DFT results

Within r²SCAN on r²SCAN+rVV10 geometries, a freestanding (101)-oriented Hf₀.₅Zr₀.₅O₂ thin film 8 cation layers thick, cut from the ferroelectric orthorhombic Pca2_1 phase (2 H₂O adsorbed per side and 1 H⁺ moved to the negative side from the positive side for every 37 Å², alternately stacked Hf and Zr planes, polar direction parallel to c) (remark: not checked against measurements) is found to have a surface energy (mean of both faces, relative to the crystal and free H2O at 0 K) of 0.22 J/m², an energy relative to the bulk monoclinic (P21/c) phase and free H2O at 0 K of 118.4 meV per cation, an energy of the crystal that it was cut from relative to the bulk monoclinic (P21/c) phase of 54.6 meV per cation and an energy change from the bare film (per cell, taking up H2O, negative if favorable) of -7.943 eV.
a neutral Rh atom interacting with a neutral Ta atom in vacuum (b = 0 trajectory on the lowest electronic state found, as a function of relative translational energy) was studied in scalar-relativistic ωB97M-V (remark: not checked against measurements; lacks spin-orbit coupling, which matters here), where its distance of closest approach (at 1 eV) equals 1.693 Å, its distance of closest approach (at 3 eV) equals 1.645 Å, its distance of closest approach (at 10 eV) equals 1.531 Å, its distance of closest approach (at 30 eV) equals 1.372 Å and its distance of closest approach (at 100 eV) equals 1.154 Å.
Within transition-state theory on rev-vdW-DF2//r²SCAN+rVV10, the reaction MoO2Br2 → MoO2Br* + Br* on amorphous WO3 with 4.1 OH per nm² (a model of tungsten's native oxide) (1.46 nm² cell, gas at 10 Pa) (remark: this method missed its lab check on sticking probabilities; a lower path may exist; a structure isn't fully relaxed; one patch of a glass that a learned potential made; the saddle may be that of another motion; with estimated vibrations) is found to have a log10 of the rate constant of the reaction from the adsorbed state in s⁻¹ (250 °C) of 9.5.
An O atom (bonded to 1 In, 1 Ga and 1 Zn; 3.56 Å from the defect) at an O vacancy (charge +2; the missing O was bonded to 1 In and 3 Zn; nearest metals In at 2.2 Å, Zn at 2.3 Å, Zn at 2.4 Å, Zn at 2.5 Å and Ga at 3.6 Å) in low-density amorphous InGaZnO₄ (5.24 g/cm³) was studied in r2SCAN meta-GGA (remark: not checked against measurements; a learned potential made the glass; includes a lasting rearrangement of the glass; without the cell's charged background, about 0.2 eV higher per unit of positive charge; with the core hole its sign may differ), where its initial-state O 1s binding-energy shift (relative to its element's mean in the defect-free film) equals -0.46 eV and its initial-state O 1s binding-energy shift (relative to the same atom without the defect) equals 0.15 eV.